DFT results

With SevenNet-l3i5 (machine-learned potential), we obtain for Na2Mg2GeSe (Pmm2, No. 25) (remark: doubtful: it relaxed to a cell whose proportions differ from the given one's by over 8%) an atomic volume of 28 A^3/atom. Calculations on HfSnO4 (Cmmm, No. 65) with LAK yield an atomic volume of 12 A^3/atom.